DFT results

Q: What does transition-state theory on optB88-vdW//r²SCAN+rVV10 (no better than guessing on published processes) give for the initial uptake of tetrakis(dimethylamido)molybdenum after the inhibitor (dimethylamino)trimethylsilane (100 Pa; a layer with a one-molecule gap in each cell wherever it stays) on bare W(110) vs. amorphous Si3N4, NH2 and NH densities 4.3 and 4.3 nm⁻² (precursor at 10 Pa) (remark: r2SCAN+rVV10 missed its lab check on sticking probabilities; first steps on ideal surfaces, not a film's selectivity; one patch of a glass that a learned potential made; the limits are for a further step that takes 1 s or no time; the reference surface relaxed to a lower form; the slab has a lower form; this approach missed its lab check on selectivity; uptake on W(110) may be too high)?
A: The log10 uptake-rate ratio, W(110) over Si3N4, at 350 °C (lower bound) is 1.0 and the upper estimate of log10 of the uptake rate on W(110) relative to Si3N4 at 350 °C is 4.6.